Computed values

[r2SCAN+rVV10 with HSE06 band edges] ζ-Fe2N-type W2C (010) deposited on rhombohedral MgPdF6 (01-12) (remark: this method failed a lab check: a barrier's change between two metals on one substrate): electron Schottky barrier = 1.08 eV, hole Schottky barrier = 3.16 eV
[r2SCAN+rVV10] CsCl-type HoRh (111)/rhombohedral Ge4As2Te7 (0001) interface (remark: this method failed a lab check: work of separation): ideal work of separation (W_sep) = 2.01 J/m2